DFT results

crystal	space group	theory	energy offset between the first and second valence bands [eV]
ordered ZnSnSb0.5As1.5	C2, no. 5	r2SCAN+rVV10	0.02